r²SCAN+rVV10 gives the band of the antisymmetric deformation of CH3 bonded to N (12 modes per cell) at the reacting site after the step Zn-O-H* + Hf(NMe2)4 → Zn-O-Hf(NMe2)3* + HNMe2 (earlier: ZnMe2 binds at O-H and loses Me as CH4, then H2O replaces the grafted group's Me with OH, releasing CH4) on α-cristobalite SiO2(101) slab bearing 4.9 single silanols (≡Si-OH) per square nanometer of surface (lateral cell size 1.6 nm²) (remark: such values missed their lab check in r2SCAN+rVV10; the product may have lower forms) a harmonic freq. (intensity-weighted avg.) of 1483 cm⁻¹ and a harmonic wavenumber after deuteration (H → D) of 1066 cm⁻¹.